Simulation summary

gallium nitride (GaN), Mn_Ga-O_N pair, charge 0, spin 5/2, about Cs symmetry, nucleus: Ga with 4 N at 1.90 to 1.96 Å, 3.19 Å from the atom with the most spin, mean of 2 alike
functional: HSE06 hybrid DFT
remark: the isotropic part lacks core polarization
principal ⁶⁹Ga hyperfine value (smallest in size): 8.41 MHz
principal ⁶⁹Ga hyperfine value (middle in size): 9.25 MHz
principal ⁶⁹Ga hyperfine value (largest in size): 10.7 MHz